First-principles data

Q: What does r2SCAN+rVV10 give for I-42d CdSnP2(100) on top of P-4m2 AlInP2(001) [zincblende (100)], lattice match 4 (remark: not checked against measurements)?
A: The band offset VBM(CdSnP2) − VBM(AlInP2) is 0.25 eV and the band offset CBM(CdSnP2) − CBM(AlInP2) is -0.72 eV.

Task: estimate the r2SCAN+rVV10 with HSE06 band edges result for P-4m2 AlGaAs2(001) [zincblende (100)] on top of R-3m NaN3(01-12).
Answer: band offset VBM(AlGaAs2) − VBM(NaN3) 2.22 eV and band offset CBM(AlGaAs2) − CBM(NaN3) -1.26 eV

Q: What does r2SCAN+rVV10 with HSE06 band edges give for I-42d CuAlS2(101) on top of Ia-3 La2O3(110)?
A: The band offset VBM(CuAlS2) − VBM(La2O3) is 1.52 eV and the band offset CBM(CuAlS2) − CBM(La2O3) is -0.26 eV.

Task: estimate the r2SCAN+rVV10 with HSE06 band edges result for C2221 Y3TaO7(110) on top of Fm-3m CeO2(111).
Answer: band offset VBM(Y3TaO7) − VBM(CeO2) -0.20 eV and band offset CBM(Y3TaO7) − CBM(CeO2) 1.39 eV

Q: What does r2SCAN+rVV10 with HSE06 band edges give for P63/mmc MoS2(0001) on Pnma Zr3N4(100)?
A: The band offset VBM(MoS2) − VBM(Zr3N4) is -0.33 eV and the band offset CBM(MoS2) − CBM(Zr3N4) is -0.84 eV.

Task: estimate the r2SCAN+rVV10 with HSE06 band edges result for Cmcm InI(010) on P21/c ZnAs2(100).
Answer: band offset VBM(InI) − VBM(ZnAs2) -0.44 eV and band offset CBM(InI) − CBM(ZnAs2) 0.09 eV

Task: estimate the r2SCAN+rVV10 with HSE06 band edges result for P-4m2 AlInP2(100) [zincblende (110)] on top of Pnma YScO3(001).
Answer: band offset VBM(AlInP2) − VBM(YScO3) 2.34 eV and band offset CBM(AlInP2) − CBM(YScO3) -1.77 eV

Task: estimate the r2SCAN+rVV10 with HSE06 band edges result for P-3m1 SrMg2As2(10-11) on I4/mcm SrS2(112).
Answer: band offset VBM(SrMg2As2) − VBM(SrS2) 0.14 eV and band offset CBM(SrMg2As2) − CBM(SrS2) -0.38 eV

Q: What does r2SCAN+rVV10 with HSE06 band edges give for F-43m InP(100) on top of P63/mmc MoTe2(0001)?
A: The band offset VBM(InP) − VBM(MoTe2) is 0.23 eV and the band offset CBM(InP) − CBM(MoTe2) is 0.40 eV.

Task: estimate the r2SCAN+rVV10 with HSE06 band edges result for I4/mmm Ba2ZrO4(001) on I-42m Ag2BaGeS4(001).
Answer: band offset VBM(Ba2ZrO4) − VBM(Ag2BaGeS4) -1.15 eV and band offset CBM(Ba2ZrO4) − CBM(Ag2BaGeS4) 1.83 eV

Task: estimate the r2SCAN+rVV10 with HSE06 band edges result for Fd-3m C(100) on top of P4/mmm TlAlF4(001).
Answer: band offset VBM(C) − VBM(TlAlF4) 0.61 eV and band offset CBM(C) − CBM(TlAlF4) 0.65 eV

Task: estimate the r2SCAN+rVV10 with HSE06 band edges result for I41/amd HfSiO4(100) on top of I41/amd ZrSiO4(100).
Answer: band offset VBM(HfSiO4) − VBM(ZrSiO4) -0.09 eV and band offset CBM(HfSiO4) − CBM(ZrSiO4) 0.71 eV